A pair made of Cl replacing C and P replacing Si (Cl_C–P_Si) in 4H-silicon carbide (4H polytype, charge +1, spin 1/2, on the hexagonal site of C and the hexagonal site of Si, about Cs symmetry, nucleus: Si with 4 C at 1.88 to 1.90 Å, 2.65 Å from the atom with the most spin, mean of 2 alike) was studied in HSE06 (remark: the isotropic part lacks core polarization), where its smallest-magnitude principal value of the ²⁹Si hyperfine tensor equals -24.1 MHz, its intermediate-magnitude principal value of the ²⁹Si hyperfine tensor equals -24.3 MHz and its ²⁹Si HF tensor principal value Aii (largest in magnitude) equals -27.8 MHz.
Within HSE06, a pair made of a substitutional Se dopant and the Ni interstitial (Se_Si–Niᵢ) in c-silicon (charge +1, spin 1/2, about Cs symmetry, nucleus: Si with 4 Si at 2.35 to 2.36 Å, 5.8 Å from the atom with the most spin, mean of 2 alike) (remark: probably depends on the cell's size; the isotropic part lacks core polarization) is found to have a smallest-magnitude principal value of the ²⁹Si hyperfine tensor of -15.5 MHz, an intermediate-magnitude principal value of the ²⁹Si hyperfine tensor of -15.6 MHz and a ²⁹Si HF tensor principal value Aii (largest in magnitude) of -17.0 MHz.